clean Si(100)-p(2×2) buckled-dimer surface after addition of 3.4 HCl per nm², recoil ejection of SiCl from the surface, outward momentum normal to the surface imparted to the entire SiCl moiety, attached via 3 Si–Si bonds with its Si lying 1.95 Å beneath the topmost atom, 1.18 nm² simulation cell, 0 K by PBEsol on r²SCAN geometries (remark: the same calculation in r2SCAN missed its lab check on differences between elements' cohesive energies) => frozen-atom removal energy (to take neutral SiCl far away with every atom frozen) 6.25 eV